First-principles data

Calculations on orthorhombic CoAgSi2 in #31 with PBE yield a DOS within ~0.2 eV of E_F of 0.415 states/eV per atom.
Calculations on rhombohedral Sb (-1.2% uniaxial strain along [0001]) with PBE (remark: doubtful: the k-mesh, or the interpolation on it, may be too coarse) yield a DOS within ~0.2 eV of E_F of 0.059 states/eV per atom.
Calculations on PdTl2Si2 in P-3m1 with r²SCAN yield a DOS within ~0.2 eV of E_F of 0.317 states/eV per atom.
With PBE, we obtain for rhombohedral HfTa4C5 in #166 (+0.5% biaxial strain in the (0001) plane) a DOS within ~0.2 eV of E_F of 0.273 states/eV per atom.
With LAK, we obtain for hexagonal TiMoN2 in #187 a DOS within ~0.2 eV of E_F of 0.256 states/eV per atom and an average band velocity magnitude at E_F of 2.224 10⁵ m/s.
Calculations on tetragonal Ti2Nb2Co5Ni in #123 with r²SCAN yield a DOS within ~0.2 eV of E_F of 0.847 states/eV per atom, a DOS spin polarization near E_F of 21.09 % and a maximum site-projected spin moment of 1.521 μ_B.
Calculations on trigonal ScGe2GaTe5 in #156 (-1% biaxial strain in the (0001) plane) with r²SCAN yield a DOS within ~0.2 eV of E_F of 0.365 states/eV per atom.
With rev-vdW-DF2, we obtain for trigonal CdGe2HfO5 in #156 (on the lattice of ZnGe2HfO5) a DOS within ~0.2 eV of E_F of 0.140 states/eV per atom.
With r²SCAN, we obtain for B2 MnPd in #221 (remark: not the ground state) a DOS within ~0.2 eV of E_F of 0.475 states/eV per atom, an average band velocity magnitude at E_F of 7.037 10⁵ m/s, a DOS spin polarization near E_F of -35.67 % and a maximum site-projected spin moment of 4.152 μ_B. As measured, MnPd (P4/mmm) has an ordered moment of 4.4 μB (for Mn, neutron diffraction).
Calculations on tetragonal Na2Ti2Sb2O in #139 (+2.4% biaxial strain in the (001) plane, other dimensions held) with PBE yield a DOS within ~0.2 eV of E_F of 0.515 states/eV per atom, a DOS spin polarization near E_F of -13.15 %, a maximum site-projected spin moment of 0.251 μ_B, an E(ε) − E(0) of 11.68 meV per atom and an average in-plane stress (tensile positive) of 3.544 GPa.
With PBEsol, we obtain for tetragonal Hf2TiN2O in #139 (at 12 GPa) a DOS within ~0.2 eV of E_F of 0.437 states/eV per atom.
With PBE, we obtain for orthorhombic VTaO4 in #65 a DOS within ~0.2 eV of E_F of 0.517 states/eV per atom, a DOS spin polarization near E_F of 94.64 % and a maximum site-projected spin moment of 1.755 μ_B.
With WC, we obtain for PtAl4 in C2/m (at 10 GPa) a DOS within ~0.2 eV of E_F of 0.302 states/eV per atom.
With PBE, we obtain for tetragonal FeNi2 in #139 a DOS within ~0.2 eV of E_F of 0.822 states/eV per atom, an average band velocity magnitude at E_F of 3.660 10⁵ m/s, a DOS spin polarization near E_F of -58.84 % and a maximum site-projected spin moment of 2.645 μ_B.
With LDA, we obtain for orthorhombic In3AuP4 in #47 a DOS within ~0.2 eV of E_F of 0.369 states/eV per atom.
With r²SCAN, we obtain for cubic Pb2TiMoO6 in #225 (on the lattice of Ba2TiMoO6) a DOS within ~0.2 eV of E_F of 0.283 states/eV per atom.
With PBEsol, we obtain for rhombohedral VNbC2 in #166 a DOS within ~0.2 eV of E_F of 0.432 states/eV per atom and an average band velocity magnitude at E_F of 4.825 10⁵ m/s.
Calculations on orthorhombic Hf2TiMoSi4 in #47 (at 12 GPa) with WC yield a DOS within ~0.2 eV of E_F of 0.597 states/eV per atom.
Calculations on CsCl-type RuAl (-0.8% uniaxial strain along [001]) with PBE yield a DOS within ~0.2 eV of E_F of 0.803 states/eV per atom, an average band velocity magnitude at E_F of 5.513 10⁵ m/s, an E(ε) − E(0) of 0.617 meV per atom and a σ_uniaxial (tensile > 0) of -1.857 GPa.
With r²SCAN+rVV10, we obtain for orthorhombic PdSn4 in #68 (-2.25% biaxial strain in the (100) plane, other dimensions held) (remark: doubtful) a DOS within ~0.2 eV of E_F of 0.334 states/eV per atom.
With rSCAN, we obtain for hexagonal Sc6BiSb in #187 a DOS within ~0.2 eV of E_F of 1.272 states/eV per atom.
With LDA, we obtain for a free-standing 2D crystal of SrHfSe6 a DOS within ~0.2 eV of E_F of 0.343 states/eV per atom.
Calculations on A15 V3Ge (+3% uniaxial strain along [111], other dimensions held) with TPSS yield a DOS within ~0.2 eV of E_F of 1.479 states/eV per atom.
Calculations on monoclinic Ag5CuSn2 in #6 with r²SCAN yield a DOS within ~0.2 eV of E_F of 0.255 states/eV per atom.
Calculations on orthorhombic YAg in #63 with TPSS yield a DOS within ~0.2 eV of E_F of 0.900 states/eV per atom and an average band velocity magnitude at E_F of 3.299 10⁵ m/s.
With SCAN, we obtain for orthorhombic WMoIrPt in #25 a DOS within ~0.2 eV of E_F of 0.429 states/eV per atom and an average band velocity magnitude at E_F of 6.128 10⁵ m/s.
With PBE, we obtain for HfTa3NbC5 in Imm2 (+1.5% biaxial strain in the (001) plane) a DOS within ~0.2 eV of E_F of 0.293 states/eV per atom, an E(ε) − E(0) of 10.01 meV per atom and an average in-plane stress (tensile positive) of 9.195 GPa.
Calculations on trigonal MgCd2NiO4 in #156 with LDA yield a DOS within ~0.2 eV of E_F of 0.257 states/eV per atom, a DOS spin polarization near E_F of -66.39 % and a maximum site-projected spin moment of 1.462 μ_B.
With AM05, we obtain for hexagonal CrMoN2 in #194 (remark: doubtful) a DOS within ~0.2 eV of E_F of 0.593 states/eV per atom.
With PBE, we obtain for hexagonal Ni2In (remark: doubtful) a DOS within ~0.2 eV of E_F of 0.614 states/eV per atom.
With LAK, we obtain for monoclinic Ga4Ge3 in #12 a DOS within ~0.2 eV of E_F of 0.366 states/eV per atom.
Calculations on orthorhombic ordered NiGe0.5Si0.5 in #26 with MS2 yield a DOS within ~0.2 eV of E_F of 0.291 states/eV per atom.